* Al_4 on NH-terminated TiN(111), NH filling every site of the next N layer, unreacted adsorbed state: RPBE (remark: the same calculation in r2SCAN+rVV10 missed its lab check; an idealized termination) energy of the heaped or upright form less the flat-lying form -0.89 eV